Simulation summary

Formula, Method, Vertical offset of Mg above the highest atoms of the clean substrate [Å], Displacement Δr of Mg from its nominal lattice site [Å], Nearest-neighbor Mg–Mo distance [Å], Partial charge on Mg from Bader analysis [e], Maximal displacement magnitude among host atoms [Å]
Mg_Mo in Mo(111) (site depth 0.7 Å), rev-vdW-DF2, -0.39, 0.34, 2.80, 1.30, 0.20